Simulation summary

## encounter complex in the gas-phase protolytic reaction of MoOCl4 with CH3SH yielding MoO(CH3S)Cl3 and HCl, total electron spin 0
ωB97X-D3(BJ) results
r(H–Cl) for the bond made in the reaction: 2.98 Å
Mayer bond order of the H–Cl bond formed in the reaction: 0.00

## bare a-Al2O3, etch step *AlCl2 + HCl(g) → *AlCl2-Cl + H (on 1 O) (HCl splitting its H-Cl bond; once the site has reacted with 2 HCl), at a site with one Al that starts bonded to O at 1.84, O at 1.87, O at 1.90, Cl at 2.12 and Cl at 2.39 Å, 1.11 nm² cell
HSE06-D3(BJ)//r2SCAN+rVV10 results
remark: not checked against measurements; a barrierless path may exist; a higher saddle may lie on the way; a lower path may exist; one patch of a glass that a learned potential made
ΔE‡ relative to the adsorbed reactants: 0.62 eV
barrier height relative to the separated reactants: -0.10 eV
Ea,rev: 0.64 eV

## H2O2 adsorbed on hydroxylated wurtzite ZnO(0001) with 5.6 bridging OH per nm², non-dissociative adsorption, θ = 0.92 nm⁻²
ωB97M-V//r2SCAN+rVV10 results
remark: not checked against measurements; the slab has an unscreened polarization field; at best metastable, as a reacted form is lower in r2SCAN+rVV10; a bond of the surface opens
electronic adsorption energy ΔE_ads, exothermic negative: -1.35 eV

## diamond cubic silicon, complex of substitutional Au and substitutional Ge, charge +1, spin 1, about Cs symmetry, nucleus: Si with 4 Si at 2.35 to 2.36 Å, 5.87 Å from the atom with the most spin
r2SCAN on HSE06 geometries results
remark: the ground state is unsure
Voronoi spin population of the atom: 0.026 electrons